Formula	Symmetry	Method	Result	experiment
LiHg2GaS4	I-42m	DFT (r2SCAN)	magnetic moment per atom 0.0 μB/atom	-
ScNi2Si2	I4/mmm	linear response in PBEsol	electron-phonon coupling parameter λ_el-ph 0.33	-
CsBiSe2	P21/c	r²SCAN+rVV10	E_form -0.9 eV atom⁻¹	-
CsCl-type nickel beryllide	-	DFT (r2SCAN)	mean atomic volume 9 Å3/atom	-
CaIrGeSi2	I4mm	DFT (r2SCAN)	theoretical electronic band gap 0.0 eV	-
BaS	P63/mmc	DFT (r2SCAN)	E_form -2.4 eV atom⁻¹	BaS (Fm-3m): formation enthalpy = -111.2 kcal/mol, or -2.411 eV/atom (291 K)
Ti5ZnSb3	P6_3/mcm	DFT (r2SCAN)	magnetic moment per atom 0.0 μB/atom	-
stannic sulfide	Pnnm	r²SCAN, of the electrons alone, at long wavelengths	double refraction 0.159; real part of the refractive index 3.194	SnS2 (CdI2 type, P-3m1): size of the birefringence = 0.69 (single crystal, at 690 nm); SnS2 (P-3m1): refractive index = 2.85 (at 589 nm, middle principal value)
Li3TlCl6	R3	r²SCAN+rVV10	mean atomic volume 21 Å3/atom	-
sodium ethanedioate	I4_1/amd	DFT (r2SCAN)	E_form -1.6 eV atom⁻¹	Na2C2O4 (P21/c): formation enthalpy = -1318 kJ/mol, or -1.7075 eV/atom (298 K)
BaAlSn	P-6m2	isotropic Eliashberg theory in PBEsol	isotropic Eliashberg T_c 3.8 K	-
S3BrCl	Pc	hybrid DFT (HSE06)	theoretical electronic band gap 2.7 eV	-
LaRuGe	P4/nmm	linear response in PBEsol	electron-phonon coupling parameter λ_el-ph 0.50	-
KInO2	R-3m	DD-r²SCANH with spin-orbit coupling	offset of the lowest direct gap above the band gap computed with DD-r²SCANH 0.15 eV	-
Hg2GeS4	Pmn2_1	hybrid DFT (HSE06)	theoretical electronic band gap 2.1 eV	-
Th2GeN2Se2	R-3m	r²SCAN+rVV10	density 8.22 g/cc; cohesive energy per atom 6.16 eV atom⁻¹	-
RuSb	Pnma	DFT (r2SCAN)	magnetic moment per atom 0.0 μB/atom	-
TiPd3Cd2H	P4/mmm	DFT (r2SCAN)	density 9.75 g/cc; energy above the lowest-energy combination of other phases 61 meV per atom; cohesive energy per atom 3.52 eV atom⁻¹; N(E_F) 0.38 per eV per atom	-
SiClF2	P-1	r²SCAN+rVV10	density 2.23 g/cc; energy above the lowest-energy combination of other phases 42 meV per atom; cohesive energy per atom 4.53 eV atom⁻¹	-
layered perovskite BaLa4Ti4O15	-	r²SCAN, of the electrons alone, at long wavelengths	real part of the refractive index 2.364; double refraction 0.116	-
YTiSbO6	P312	hybrid DFT (HSE06)	magnetic moment per atom 0.0 μB/atom	-
CaPdH	P2_13	DFT (PBEsol)	E_form -0.5 eV atom⁻¹	-
Ti5C3O2	R-3m	r²SCAN+rVV10	E_form -1.8 eV atom⁻¹	-
Sr2UN3Cl	P6_3/mmc	hybrid DFT (HSE06)	theoretical E_g (direct) 2.09 eV	-